Zr2Ta3C5 (I4/mmm, No. 139), neutral tantalum vacancy defect (VTa) (site 1 of 2), 50 atoms/cell by PBEsol => electronic density of states near the Fermi level (within about 0.4 eV) 0.248 states/eV per atom
LaNi9In2 (P4/mbm, No. 127) by PBEsol => electronic density of states near the Fermi level (within about 0.4 eV) 1.281 states/eV per atom, spin polarization near the Fermi level -12.39 %, largest single-site spin moment (m_max) 0.160 μB
Nb3Ir (Pm-3n, No. 223), copper replacing iridium (CuIr), 1/8 substitution by r2SCAN+rVV10 => electronic density of states near the Fermi level (within about 0.4 eV) 0.732 states/eV per atom
La2Cu3Pd3Al (P1) by r²SCAN => electronic density of states near the Fermi level (within about 0.4 eV) 0.455 states/eV per atom
Ge3SiC (C2/m, No. 12) by HSE06 => electronic density of states near the Fermi level (within about 0.4 eV) 0.035 states/eV per atom
BaPd2Al (R-3m, No. 166), gallium replacing aluminum (GaAl), 1/8 substitution by PBEsol => electronic density of states near the Fermi level (within about 0.4 eV) 0.455 states/eV per atom
Y2MnIr4Si3 (P-4m2, No. 115), neutral yttrium vacancy defect (VY), 30 atoms/cell by PBEsol (remark: not the ground state) => electronic density of states near the Fermi level (within about 0.4 eV) 0.590 states/eV per atom, spin polarization near the Fermi level -10.93 %, total spin magnetic moment of the cell 6.344 μB, largest single-site spin moment (m_max) 2.176 μB
Ir2RhCoAl4 (R-3m, No. 166), germanium replacing aluminum (GeAl) (next to 6 Al, 3 Co, 4 Ir and 1 Rh), 1/16 substitution by r²SCAN => electronic density of states near the Fermi level (within about 0.4 eV) 0.291 states/eV per atom, spin polarization near the Fermi level 50.44 %, largest single-site spin moment (m_max) 1.155 μB